First-principles data

| crystal | space group | case | functional | result |
|---|---|---|---|---|
| tetragonal BeHgSe2 | I-42d | - | AMSET without the carriers' screening of phonons (r2SCAN's bands fitted to HSE06's, with spin-orbit coupling) | mobility of electrons at 600 K by AMSET 70 cm²/(V s); peak power factor with electrons at 600 K by AMSET 2.9 μW/(cm K²); Seebeck coefficient with 10¹⁹ electrons per cm³ at 600 K by AMSET -171 μV/K; peak figure of merit with electrons at 600 K for an assumed lattice 0.15; mobility of electrons at 600 K by AMSET along the second-best axis 74 cm²/(V s); rate at which polar phonons scatter electrons in the pure crystal at 600 K 135.9 per ps |
| Hf2Zn3 | I4/mmm | - | r²SCAN | mean ε2 of the transitions between bands from 800 to 2500 nm 36.6; mean absorption of a small sphere in water from 700 to 1350 nm 5.1 μm² per μm³; mean absorption of a small sphere in water from 400 to 700 nm 17.5 μm² per μm³ |
| luzonite-type GaIn3As4 | P-43m | - | G0W0 from r2SCAN | complexity factor of the holes by G0W0 1.8; hole mass by G0W0, in the lightest direction 0.48 mₑ; hole mass by G0W0, in the heaviest direction 0.48 mₑ; assured complexity factor of the holes by G0W0 1.8; assured density-of-states mass of the holes by G0W0 0.72 mₑ |
| cubic CdPo | F-43m | - | HSE06 | computed band gap 0.14 eV |
| orthorhombic ZrCaO3 | - | - | Meep, on r2SCAN with the gap of HSE06 | efficiency of a flat lens's zone at 365 nm 61.4 % |
| CuGeAsTe | Pca21 | - | HSE06 | computed band gap 0.37 eV |
| rhombohedral InPd4Mn2Sb | R-3m | - | r²SCAN | volume 16.4 Å³/atom |
| CuAl2-type NiTa2(211) slab | I4/mcm | spin polarisation off | r²SCAN | surface energy 2.78 J/m2 |
| orthorhombic NbTi3C4(201) slab | Cmmm | - | r²SCAN | surface energy 1.64 J/m2 |
| rhombohedral FeLi3F6 | R-3 | - | r²SCAN | bulk modulus 57 GPa |
| tetragonal CuNbGe | P4/nmm | - | r²SCAN | net moment 0.00 μB/atom |
| cubic Cu7Pd(100) slab | Fm-3m | - | r²SCAN | surface energy 1.72 J/m2 |